Simulation summary

Calculations on a surface Ti atom (bonded to 5 N, and to Si of the adsorbate; 0.1 Å below the adsorbate-free surface's top heavy atom) beside reacted SiHCl3 (split into Cl2HSi (on Ti) and Cl (on Ti)) on clean TiN(100) (coverage = 0.86/nm2) with PBEsol ΔSCF on r2SCAN+rVV10 geometries (remark: its lab check passed, but had no case like this; other products may be lower) yield a Ti 2p3/2 chemical shift referenced to the substrate's own Ti 2p3/2 line of -0.04 eV.

Calculations on a surface Ti atom (bonded to 2 H and 8 Si, and to Si of the adsorbate; 0.1 Å above the adsorbate-free surface's top heavy atom) beside reacted trisilylamine (split into H8NSi3 (on Si and Ti) and H (on Si and Ti)) on clean (001)-oriented C54 TiSi2 surface (coverage = 0.64/nm2) with r2SCAN ΔSCF on r2SCAN+rVV10 geometries (remark: its lab check passed, but had no case like this; the thin slab distorts; the surface is metastable, as it has a lower form; other products may be lower) yield a Ti 2p3/2 chemical shift referenced to the substrate's own Ti 2p3/2 line of 0.66 eV, an initial-state contribution to the Ti 2p3/2 core-level shift relative to the substrate peak of 0.97 eV and a final-state contribution to the Ti 2p3/2 core-level shift relative to the substrate peak of -0.31 eV.